Crystal	Symmetry	Case	Functional	Remark	Result
Au3GaMg4	R-3m, #166	-	WC	-	near-Fermi-level density of states (DOS, window half-width ≈ 0.2 eV) 0.286 states/eV per atom
FeHfIr6	Fm-3m, #225	-	SevenNet-0 (machine-learned potential)	not the ground state	E_f -0.36 eV/atom
Ta2Te8VW	P3m1, #156	+1.6% (0001) biaxial strain	r²SCAN+rVV10	-	largest local magnetic moment (spin contribution) 1.358 Bohr magnetons; direction-averaged in-plane stress σip (positive for tension) 2.003 GPa
Mg2PN3	Cmc21	-1.2% biaxial strain in the (100) plane	DFT-r2SCAN	-	electron effective mass m* 0.41 m_e
La5Nb2O12	C2/m, #12	+1.5% [100] uniaxial strain	DFT-HSE06	-	calculated bandgap 0.00 eV
BaBi2O6Sr2	I4/mmm, #139	-	WC	-	electron effective mass m* 0.55 m_e
CaGeO7SiTi	P1, #1	-	DFT-r2SCAN	-	hole eff. mass (directional harmonic avg.) 2.502 m_e
AlCr4CuSe8	F-43m, #216	+2% [110] uniaxial strain	optB86b-vdW	-	magnetic moment 0.85 μB/atom